Calculated properties

Q: What does HSE06 give for ZnBeS2 (P-4m2)?
A: The electronic permittivity is 5.05, the refractive index is 2.25, the birefringence is 0.022, the reflectance below the gap is 0.148 and the electronic polarisability is 9.27 Å³ per formula unit.

Q: What does HSE06 give for NiMnO2(OH) (Cmc21)?
A: The electronic permittivity is 4.39, the refractive index is 2.09, the birefringence is 0.271, the reflectance below the gap is 0.125 and the electronic polarisability is 7.01 Å³ per formula unit.

Q: What does HSE06 give for BaCdO2 (Pnma)?
A: The electronic permittivity is 4.31, the refractive index is 2.08, the birefringence is 0.019, the reflectance below the gap is 0.122 and the electronic polarisability is 8.48 Å³ per formula unit.

Q: What does r2SCAN and r2SCAN+rVV10 give for GeAs4Se8 (F-43m)?
A: The electronic permittivity is 13.8, the ionic permittivity is 15.6, the refractive index is 3.72, the birefringence is 0.000, the reflectance below the gap is 0.332 and the electronic polarisability is 63.9 Å³ per formula unit.

Q: What does r2SCAN+U and HSE06 give for CaV2O4 (C222_1)?
A: The electronic permittivity is 4.93, the ionic permittivity is 10.1, the refractive index is 2.22, the birefringence is 0.161, the reflectance below the gap is 0.144 and the electronic polarisability is 10.0 Å³ per formula unit.

Q: What does HSE06 give for Ag2HfF6 (P-62m)?
A: The electronic permittivity is 2.81, the refractive index is 1.68, the birefringence is 0.007, the reflectance below the gap is 0.064 and the electronic polarisability is 10.0 Å³ per formula unit.

Q: What does HSE06 give for Au2SeS (Cm)?
A: The electronic permittivity is 11.1, the refractive index is 3.33, the birefringence is 1.330, the reflectance below the gap is 0.290 and the electronic polarisability is 16.6 Å³ per formula unit.

Task: estimate the HSE06 result for half-Heusler ZrRuTe.
Answer: electronic permittivity 14.5, refractive index 3.80, birefringence 0.000, reflectance below the gap 0.341 and electronic polarisability 12.2 Å³ per formula unit